Simulation summary

r2SCAN with semicore states run on amorphous phase of InGaZnO4 (270 K/ps quench), O atom (bonded to 2 In and 2 Ga at 1.89 to 2.25 Å), defect-free, melt-quenched sample 2 (remark: such values missed their lab check; a learned potential made the glass) finished: electric quadrupole coupling constant C_Q of the O-17 nucleus = 2.85 MHz